{"formula": "tetragonal HfCu2Si2", "sg": "I4/mmm", "case": "wavelength: 633, thickness: 10", "xc": "PBEsol, from the optical spectrum", "plasma energy of the free electrons [eV]": 3.52}
{"formula": "orthorhombic Ba5Ca3Nb9O27", "sg": "Cmm2", "xc": "r2SCAN, from the optical spectrum", "plasma energy of the free electrons [eV]": 3.50}
{"formula": "orthorhombic LuPt", "sg": "Pnma", "xc": "r2SCAN, from the optical spectrum", "plasma energy of the free electrons [eV]": 4.24}
{"formula": "CaMgPb2", "sg": "P4/mmm", "xc": "r2SCAN, from the optical spectrum", "plasma energy of the free electrons [eV]": 7.02}
{"formula": "tetragonal LiMg2Pt2P2", "sg": "P-4m2", "xc": "r2SCAN, from the optical spectrum", "plasma energy of the free electrons [eV]": 4.58}
{"formula": "YNi2Zn", "sg": "Fm-3m", "xc": "r2SCAN, from the optical spectrum", "plasma energy of the free electrons [eV]": 6.05}
{"formula": "Hg2AuSbF6", "sg": "R-3", "xc": "r2SCAN+rVV10, from the optical spectrum", "plasma energy of the free electrons [eV]": 5.36}
{"formula": "Ti2SbP", "sg": "P63/mmc", "xc": "r2SCAN, from the optical spectrum", "plasma energy of the free electrons [eV]": 2.32}
{"formula": "orthorhombic BaMg2IrH8", "sg": "Pmmm", "case": "wavelength: 633, thickness: 10", "xc": "r2SCAN, from the optical spectrum", "plasma energy of the free electrons [eV]": 3.29}
{"formula": "hexagonal CaMgB4", "sg": "P6/mmm", "xc": "r2SCAN, from the optical spectrum", "plasma energy of the free electrons [eV]": 5.33}
{"formula": "diyttrium carbide electride", "sg": "R-3m", "xc": "r2SCAN, from the optical spectrum", "plasma energy of the free electrons [eV]": 2.48}
{"formula": "Sr3Pt", "sg": "Cmcm", "xc": "r2SCAN, from the optical spectrum", "plasma energy of the free electrons [eV]": 2.14}
{"formula": "Nb22Cd5C22", "sg": "I4/mmm", "xc": "r2SCAN, from the optical spectrum", "plasma energy of the free electrons [eV]": 5.73}
{"formula": "tetragonal ScNiGa5", "sg": "P4/mmm", "xc": "r2SCAN, from the optical spectrum", "plasma energy of the free electrons [eV]": 5.74}
{"formula": "tetragonal MgPt2Sn2", "sg": "P-4m2", "case": "wavelength: 633, thickness: 10", "xc": "PBEsol, from the optical spectrum", "plasma energy of the free electrons [eV]": 6.02}
{"formula": "trigonal Zr2NBr2", "sg": "P-3m1", "case": "wavelength: 633, thickness: 10", "xc": "r2SCAN+rVV10, from the optical spectrum", "plasma energy of the free electrons [eV]": 3.90}
{"formula": "hexagonal RaZn2", "sg": "P6/mmm", "xc": "r2SCAN, from the optical spectrum", "plasma energy of the free electrons [eV]": 4.66}
{"formula": "cubic MgIrCuSn", "sg": "F-43m", "case": "wavelength: 740, thickness: 10", "xc": "r2SCAN+rVV10, from the optical spectrum", "plasma energy of the free electrons [eV]": 6.84}
{"formula": "monoclinic NbSiS4", "sg": "C2/m", "xc": "r2SCAN, from the optical spectrum", "plasma energy of the free electrons [eV]": 1.47}
{"formula": "β-LiPb", "xc": "r2SCAN+rVV10, from the optical spectrum", "plasma energy of the free electrons [eV]": 9.67}
{"formula": "MgHgIn", "sg": "Pmma", "xc": "r2SCAN, from the optical spectrum", "plasma energy of the free electrons [eV]": 7.31}
{"formula": "tetragonal TlBa2TeO6", "sg": "I4/m", "xc": "r2SCAN, from the optical spectrum", "plasma energy of the free electrons [eV]": 2.85}
{"formula": "triclinic LiInI", "sg": "P-1", "case": "wavelength: 633, thickness: 10", "xc": "r2SCAN, from the optical spectrum", "plasma energy of the free electrons [eV]": 4.97}
{"formula": "Zr3CTe", "sg": "Cmcm", "case": "wavelength: 633, thickness: 10", "xc": "PBEsol, from the optical spectrum", "plasma energy of the free electrons [eV]": 2.64}